DFT results

Calculations on V₂Ir₃Al (space group P4/mmm) with r²SCAN+SOC yield a formation enthalpy of -0.70 eV per atom. Calculations on ZrNi₅Al₄ (space group P4/mmm) with r²SCAN+rVV10 yield a formation enthalpy of -0.60 eV per atom. Calculations on ordered CaAlSi₀.₅Ge₀.₅O₄F (space group C2) with DFT-r2SCAN yield a formation enthalpy of -3.20 eV per atom. Calculations on Pd₃PtIn₄ (space group Im3̄m) with DFT-HSE06 yield a formation enthalpy of -0.69 eV per atom. Calculations on MnAgIn₂Se₂S₂ (space group Fmm2) with DFT-PBEsol yield a formation enthalpy of -0.35 eV per atom. Calculations on ordered Ba₀.₅Ca₁.₅LaNbO₆ (space group Pm) with SCAN+rVV10 (remark: doubtful: it includes the strain energy of another functional's geometry) yield a formation enthalpy of -3.38 eV per atom. With DFT-PBEsol, we obtain for ordered Sn₀.₅Ge₀.₂₅Si₀.₂₅ (space group I2₁2₁2₁) a formation enthalpy of 0.08 eV per atom. Calculations on Sc3FeGa3Sn2 (space group P-62m) with BEEF-vdW (remark: doubtful: it includes the strain energy of another functional's geometry) yield a formation enthalpy of -0.43 eV per atom.